Computed values

1. lead(II) oxide (PbO), isolated sheet, biaxial in-plane strain ε = +0.5%: AM05 strain-induced change in total energy 0.331 meV atom⁻¹, average in-plane stress σ_2D (+ tensile, − compressive) 0.253 N/m
2. Hg1 I2 N1 P1 in Amm2, No. 38, under 4 GPa pressure: optB88-vdW (remark: doubtful: the k-points may have missed a band edge, or a crossing of bands) m_e* 0.73 m0
3. C1 Cr4 N1 Sn2 in P-3m1, No. 164: PET-OMat-S (machine-learned potential) (remark: without LO-TO splitting) top zone-centre optical mode 610 cm⁻¹
4. Co4 Fe5 Ni1 in P4/mmm, No. 123, lattice fixed to that of Fe5Co4Pt: PBEsol mean nearest-neighbour (NN) spacing 2.454 Å, average distance from the Ni site to its 12 nearest neighbors 2.599 Å
5. Mg4 S1 Se1 Te2 in Cm, No. 8: PET-OMAD-S (machine-learned potential) heat of formation -1.04 eV atom⁻¹
6. demicheleite-(Br) (bismuth sulfobromide), uniaxial strain ∥ [010]: +2.25%: r²SCAN+D3(BJ) m_e* 0.42 m0
7. ordered Zr0.25Hf0.75O2 in P2/m, No. 10: TPSS (remark: doubtful: it includes the strain energy of another functional's geometry) heat of formation -3.52 eV atom⁻¹
8. Ge2 Hf1 Ni2 Pd1 in P4mm, No. 99, +3.6% shear, axes [100] and [001]: PBEsol density of states within about 0.2 eV of the Fermi energy 0.974 states/eV per atom, strain-induced change in total energy 1.013 meV atom⁻¹, τ_shear 0.713 GPa